2H-WSe₂, biaxial ε_∥ = -0.5%, (0001) plane
functional: GLLB-SC
electron band mass: 0.45 mₑ

MoWS4 [P-6m2], +1.6% biaxial strain in the (0001) plane
functional: rev-vdW-DF2
electron band mass: 0.65 mₑ

LiBiTi2O6 [R3], +1.5% biaxial strain in the (0001) plane
functional: DFT (PBE)
electron band mass: 0.87 mₑ

ZrSi3O8 [Fmm2], +1.5% biaxial strain in the (100) plane
functional: GLLB-SC
electron band mass: 1.09 mₑ